At the ωB97M-V//PBE0-D3(BJ) level, the gas-phase reaction [Ba(OMe)2]2 → 2 Ba(OMe)2 (remark: not checked against measurements) shows a heat of dissociation at 298 K of 204.5 kJ/mol, a ΔG (298 K, 1 bar) of 143 kJ/mol, a ΔG (500 K, 1 bar) of 99 kJ/mol and a ΔG (700 K, 1 bar) of 55 kJ/mol.